Task: estimate the GLLB-SC result for InAlSeTe (P3m1, no. 156) (+0.8% biaxial strain in the (0001) plane).
Answer: hole eff. mass (directional harmonic avg.) 0.419 m0

Task: estimate the LDA+U result for BaZr2O5 (C2/m, no. 12).
Answer: hole eff. mass (directional harmonic avg.) 3.518 m0

Task: estimate the r²SCAN result for SnSi6C7 (R3m).
Answer: hole eff. mass (directional harmonic avg.) 0.603 m0

Task: estimate the GLLB-SC result for GaAlSb2 (R3m).
Answer: hole eff. mass (directional harmonic avg.) 0.085 m0